DFT results

1. PrAuIn (P-62m), (11-21) surface, ending in half a plane of AuIn over 2 Au and, on the other side, ending in half a plane of AuIn over Pr: r2SCAN surface energy averaged over both terminations 1.06 J m⁻², mean tensile surface stress τ (in-plane average) 1.0 N/m
2. Cu₃Ga₂O₁₈Se₆(010) surface (P2₁/c), Cu (out of CuGa₂) termination above 3 O (out of 4 O), SeO, Cu, SeO (out of Se₂O), 2 O, half a layer of O and Se₂O and, on the other side, half a layer of O termination above Se (out of Se₂O), O, O (out of 4 O), 2 Ga (out of CuGa₂) and 4 O: r2SCAN surface energy averaged over both terminations 0.58 J m⁻², depth of empty surface states below the conduction band minimum 0.22 eV, mean tensile surface stress τ (in-plane average) 0.3 N/m
3. BCMn₂Sc(001) surface (Cmcm), ScB termination above Mn and, on the other side, Mn termination above C: r2SCAN surface energy averaged over both terminations 2.80 J m⁻², mean tensile surface stress τ (in-plane average) -0.2 N/m
4. platinum indium phosphide Pt₅InP (P4/mmm), (101) surface, Pt termination above Pt and Pt and, on the other side, Pt termination above Pt and InP: r2SCAN surface energy averaged over both terminations 1.71 J m⁻², mean tensile surface stress τ (in-plane average) 1.0 N/m
5. low-temperature clinopyroxene CrLiO₆Si₂(100) surface, half a layer of O termination above O, Si, Si, O, 2 O and LiCr and, on the other side, half a layer of O termination above LiCr, O, 2 O, Si, Si, 2 O, O, LiCr, 2 O and O: r2SCAN+U surface energy averaged over both terminations 1.32 J m⁻², ESS − EV (filled surface states) 1.59 eV, depth of empty surface states below the conduction band minimum 0.13 eV, mean tensile surface stress τ (in-plane average) 1.8 N/m
6. Cr₂GeS₄(110) surface (Fd-3m), half a layer of S termination above Cr and, on the other side, half a layer of S termination above CrGeS₂: r2SCAN surface energy averaged over both terminations 0.61 J m⁻², mean tensile surface stress τ (in-plane average) 1.0 N/m
7. Al2SbAs (P-4m2), (100) surface, ending in AlSb over AlAs and, on the other side, ending in AlAs over AlSb: r2SCAN+rVV10 surface energy averaged over both terminations 0.81 J m⁻², mean tensile surface stress τ (in-plane average) 0.6 N/m
8. CaRu2GeP (I4mm), (101) surface, ending in P over Ru and, on the other side, ending in Ge over Ru: r2SCAN surface energy averaged over both terminations 1.75 J m⁻², mean tensile surface stress τ (in-plane average) 1.2 N/m